3R-molybdenum disulfide, two-dimensional structure, 2-layer slab by rev-vdW-DF2 → harmonic mean of the directional hole effective masses 0.991 m₀
rhombohedral LiNaNbO6Ta (R3) by GGA-PBEsol (remark: doubtful) → harmonic mean of the directional hole effective masses 2.251 m₀
SnBiSbTe4 (C2/m) by GGA-PBE → harmonic mean of the directional hole effective masses 0.140 m₀
monoclinic S5SeW3 (Cm), two-dimensional structure, layer number N = 1 by r²SCAN+D3(BJ) (remark: doubtful) → harmonic mean of the directional hole effective masses 0.409 m₀
In3Al2GaSe4Te2, sheet by r²SCAN → harmonic mean of the directional hole effective masses 0.311 m₀, ΔE_mix vs. isostructural 2D In3Ga3Se4Te2 and 2D In3Al3Se4Te2 3.351 meV per atom
TaV2NbO10 (Amm2) by RPBE (remark: doubtful) → harmonic mean of the directional hole effective masses 1.830 m₀
orthorhombic InN2Sc (Pmmn) by r²SCAN (remark: doubtful) → harmonic mean of the directional hole effective masses 0.585 m₀
monoclinic OsP8Ru3 (C2/m) by GLLB-SC → harmonic mean of the directional hole effective masses 0.311 m₀
rhombohedral AlGaO6Y2 (R-3) by BLYP → harmonic mean of the directional hole effective masses 1.074 m₀, maximum phonon frequency at Γ (simulation cell) 673.9 cm⁻¹
rhombohedral Al2LaO6Y (R32) by GGA-PBEsol → harmonic mean of the directional hole effective masses 0.980 m₀
orthorhombic BaHfO6SnZr (Fmm2) by GGA-PBEsol (remark: doubtful) → harmonic mean of the directional hole effective masses 2.286 m₀
rhombohedral As4Ga5P (R3m) by GGA-PBEsol → harmonic mean of the directional hole effective masses 0.098 m₀, arithmetic mean of the Voigt and Reuss shear moduli 45.02 GPa, modulus of elasticity (Hill average) 111.9 GPa, elastic stiffness c11 139.8 GPa, elastic stiffness c12 42.51 GPa